Simulation summary

Within hybrid DFT (HSE06), Co on Hf's site in monoclinic HfO2 (space group P21/c) (charge -2, spin 3/2, about C1 symmetry, nucleus: O with 3 Hf at 2.09 to 2.20 Å and 1 Co at 2.27 Å, 2.27 Å from the atom with the most spin) is found to have an isotropic ¹⁷O hyperfine constant A_iso of -8.47 MHz, a ¹⁷O anisotropic HFCC A_aniso (A∥ = A_iso + 2A_aniso) of -2.30 MHz, an e²qQ/h for ¹⁷O of 0.34 MHz, an EFG asymmetry parameter η of 0.60, a net spin within the atom's Voronoi cell of 0.028 electrons and a s-orbital spin population in the atom's PAW sphere of 0.003 electrons.
A chromium dopant on a silicon site in alpha-quartz silicon dioxide (space group P3_221, trigonal) (charge +1, spin 1/2, about C2 symmetry, nucleus: O with 1 Cr at 1.68 Å and 1 Si at 1.69 Å, 1.68 Å from the atom with the most spin, mean of 2 alike) was studied in DD-PBE0 on HSE06 geometries, where its isotropic ¹⁷O hyperfine constant A_iso equals 2.69 MHz, its ¹⁷O anisotropic HFCC A_aniso (A∥ = A_iso + 2A_aniso) equals -11.2 MHz, its e²qQ/h for ¹⁷O equals -4.33 MHz and its net spin within the atom's Voronoi cell equals -0.014 electrons.
An aluminum vacancy in alpha-aluminium oxide (charge +2, spin 3/2, about C1 symmetry, nucleus: O with 3 Al at 1.85 to 1.95 Å, 3.06 Å from the atom with the most spin) was studied in DD-PBE0 on HSE06 geometries (remark: a lower, rearranged state exists; the state is in doubt), where its isotropic ¹⁷O hyperfine constant A_iso equals -19.4 MHz, its ¹⁷O anisotropic HFCC A_aniso (A∥ = A_iso + 2A_aniso) equals -41.1 MHz, its e²qQ/h for ¹⁷O equals -12.6 MHz and its net spin within the atom's Voronoi cell equals 0.783 electrons.
Ge on In's site next to N on O's site in bixbyite In2O3 (space group Ia-3) (charge +3, spin 1/2, on the In site with 6 O at a mean 2.19 Å, about C1 symmetry, nucleus: O with 1 Ge at 1.93 Å and 3 In at 2.19 to 2.28 Å, 2.87 Å from the atom with the most spin) was studied in r2SCAN on HSE06 geometries (remark: in a test radical the isotropic part was over 25% off the all-electron value), where its isotropic ¹⁷O hyperfine constant A_iso equals -7.30 MHz and its ¹⁷O anisotropic HFCC A_aniso (A∥ = A_iso + 2A_aniso) equals -3.62 MHz.
A manganese dopant on a gallium site in monoclinic indium gallium zinc oxide (space group P2/m, monoclinic) (Ga and Zn ordered in rows, charge +2, spin 1, about Cs symmetry, nucleus: O with 1 Mn at 1.67 Å and 2 Zn at 2.12 Å, 1.67 Å from the atom with the most spin) was studied in PBEsol on HSE06 geometries, where its isotropic ¹⁷O hyperfine constant A_iso equals -2.87 MHz, its ¹⁷O anisotropic HFCC A_aniso (A∥ = A_iso + 2A_aniso) equals -11.7 MHz, its e²qQ/h for ¹⁷O equals 6.06 MHz and its net spin within the atom's Voronoi cell equals 0.071 electrons.